OH-terminated α-cristobalite SiO₂(101) with 4.9 single Si-OH groups per nm², band of the O-H stretch of hydrogen-bonded OH bonded to Si (one mode per cell) at the reacting site after the step O-MoOCl3* + H2O → O-MoOCl2(OH)* + HCl (earlier: MoOCl4 binds at O-H and loses Cl as HCl), simulation cell of 1.6 nm² by PBEsol (remark: such values missed their lab check in r2SCAN+rVV10; the product may have lower forms) → harmonic vibrational wavenumber ν̃ 3257 cm-1